* AlBNP in Pmm2: DFT (PBEsol) DOS within ~0.2 eV of E$_F$ 0.164 states/eV per atom, average Fermi velocity 8.558 10⁵ m/s
* Nb$_2$Ti$_3$C$_2$N$_3$ in Imm2, no. 44, -2.25% (001) biaxial strain: LAK DOS within ~0.2 eV of E$_F$ 0.388 states/eV per atom
* AlInScN$_3$ in P3m1, no. 156, +1% (0001) biaxial strain: DFT (PBEsol) strain energy per atom 3.065 meV/atom, average in-plane stress (σ$_{xx}$ + σ$_{yy}$)/2 (tensile > 0) 4.744 GPa
* MgCa$_2$Li in Fm$\bar{3}$m, no. 225, -1.5% (001) biaxial strain: DFT (PBE) cell volume per atom 31 Å3/atom
* Ni$_2$Co$_2$GeSi$_3$ in Pm, no. 6: DFT (PBEsol) DOS within ~0.2 eV of E$_F$ 0.376 states/eV per atom
* Hf$_2$Ta$_3$C$_5$ in I4/mmm, no. 139: LAK computed bandgap 0.0 eV
* Pt2MnGa in Fm-3m, on the lattice of Co2MnGa: DFT (PBE) magnetic moment per atom 0.9 μB/atom
* Zn$_3$MgO$_4$ in P3m1, no. 156, -1% uniaxial deformation along [0001]: DFT (PBEsol) (remark: doubtful: the differences between the cells may be largely numerical noise or rounding) hole conductivity effective mass (directional harmonic mean) 0.618 mₑ
* TiNaNBr in R3m, no. 160, +1.5% (0001) biaxial strain: AM05 (remark: doubtful) DOS within ~0.2 eV of E$_F$ 0.362 states/eV per atom, spin polarisation near the Fermi level 74.92 %
* ZnCd5Te6 in P31m: WC computed minimum vertical band gap 0.900 eV
* MgZnZr2O6 in Cm: DFT (PBE) computed minimum vertical band gap 2.835 eV
* BiCaS$_2$F in P4/nmm, no. 129: PBE+D3(BJ) density 5.212 g/cm^3, nearest-neighbor distance averaged over all atoms 2.510 Å, a 3.925 Å, unit-cell parameter c 13.74 Å, mean bond length between the Ca site and its 4 nearest neighbours 2.367 Å
* ordered Ba0.5Ca0.5RuO3 in Imm2, No. 44: HSE06 hybrid DFT magnetic moment per atom 0.4 μB/atom
* GeSc4Te7 in P-3m1: MS2 computed bandgap 0.6 eV
* pyrochlore Sn$_2$Bi$_2$O$_7$, at a pressure of 4.5 GPa: SCAN computed minimum vertical band gap 3.333 eV
* Al$_3$Ga$_5$As$_2$Sb$_6$ in Pm, no. 6, +0.8% uniaxial deformation along [010]: PET-OMat-S+D3(BJ) (machine-learned potential) strain energy per atom 0.428 meV/atom, σ (uniaxial, tension positive) 0.613 GPa